DFT results

Formula; Space group; Theory; Theoretical band gap [eV]
Li₃MgNbO₅; Cm; r2SCAN+U; 3.6